Calculated properties

Compound, Space group, Case, Functional, Remark, Formation energy with the Fermi level at midgap [eV], Preferred defect charge q with the electron chemical potential at mid-gap [e]
cubic Sc2O3, Ia-3, "Zr on Sc's site, on the 8a site with 6 O neighbours at a mean 2.12 Å, with the pure elements as reservoirs", r²SCAN with HSE06 band edges, not checked against measurements, -0.22, 1
alpha-GeTe, -, "Ni_Ge, with the pure elements as reservoirs", r²SCAN+rVV10 with HSE06 band edges, not checked against measurements, 0.20, -2
cubic Y2O3, Ia-3, "interstitial Pd, with the pure elements as reservoirs", rev-vdW-DF2 with HSE06 band edges, a lower state may be missing; not checked against measurements, 3.56, 0.00
GaAl3P4, P-43m, "Mo on Al's site, an ordered alloy, with the pure elements as reservoirs", rev-vdW-DF2 with HSE06 band edges, not checked against measurements, 3.17, 1